When a Ca3PdP2(013) slab (space group Pnma) is calculated with r2SCAN meta-GGA, the E_surf is 0.8 J/m2.